First-principles data

compound	space group	system	theory	remark	substitution energy [eV]
SnSTe	R3m	Hf_Sn (3-fold site), 1 out of 8	MACE-MPA-0 (machine-learned potential)	-	-2.93
A15 Nb3Ge	Pm-3n	Re substituting for Nb, 1 in 24	r2SCAN+SOC	-	-0.05
AlB2-type TiB2	-	S_B, 1 out of 16	TPSS	doubtful: it includes the strain energy of another functional's geometry	4.52
In3GaPSb3	P1	Sn substituting for P, 1 in 4	DFT (PBEsol)	-	0.89
tetragonal WO3	P4/ncc	Zn substituting for W, 1 in 8	DFT (PBEsol)	doubtful: the cell isn't fully relaxed	11.03
wolframite InTaO4	P2/c	Pd substituting for Ta, 1 in 4	hybrid DFT (HSE06)	-	11.68
Ca2Sb2O7	Fd-3m	Bi substituting for Sb, 1 in 8	DFT (LDA)	doubtful: it includes the strain energy of another functional's geometry	2.40
TlSn2Br5	Fmmm	Sb_Sn, 1 out of 8	hybrid DFT (HSE06)	doubtful: it includes the strain energy of another functional's geometry	1.86
Mg2Ag2In	P4/mbm	Sn_In, 1 out of 6	PET-OMAD-S (machine-learned potential)	-	-0.04
La2SeS	P4/mmm	P substituting for S, 1 in 8	DFT (PBEsol)	-	1.05
MgCdSe2	P3m1	P_Se (site 5 of 6), 1 out of 24	PET-OMat-S (machine-learned potential)	-	2.33
Rb2FeSe2O6	R-3m	In_Fe, 1 out of 4	r2SCAN+rVV10	doubtful: it includes the strain energy of another functional's geometry	0.91
Sc2SeS	P6_3/mmc	Br_Se, 1 out of 8	MS-B86bl	doubtful: it includes the strain energy of another functional's geometry	1.58
InAl3PAs3	Pmm2	Pb_In, 1 out of 4	hybrid DFT (HSE06)	-	1.80
YSc3Sb4	Cmmm	Zr_Sc (site 1 of 2), 1 out of 12	MACE-MPA-0 (machine-learned potential)	-	0.56
TaRuPt2	P4/mmm	W_Ta, 1 out of 8	hybrid DFT (HSE06)	-	2.24
Cd3Hg3S4Te2	P3m1	As_Te (site 1 of 2), 1 out of 6	DFT (PBEsol)	-	0.59
Ag3PSe4	Pmn2_1	Cr_Ag (site 2 of 2), 1 out of 12	hybrid DFT (HSE06)	doubtful: it includes the strain energy of another functional's geometry	-0.18
CrPt5P	P4/mmm	Sb_Cr, 1 out of 4	OFR2	doubtful: it includes the strain energy of another functional's geometry	0.56
Li2MgCdBi2	P-4m2	Ag substituting for Mg, 1 in 4	DFT (LDA)	doubtful: it includes the strain energy of another functional's geometry	1.22
Ga3AlTeSe3	P3m1	Br substituting for Te (next to 3 Al), 1 in 6	rVV10	-	0.06
MgTi5Ni6	C2/m	Ta_Ti (site 2 of 3), 1 out of 10	PET-OMAD-S (machine-learned potential)	-	0.60
AgHg2InS4	Cm	Sb_Hg (site 1 of 2), 1 out of 8	r2SCAN+D3(BJ)	-	1.03
HgGeSe	P3m1	Cd substituting for Hg, 1 in 9	PET-OMat-S (machine-learned potential)	-	0.21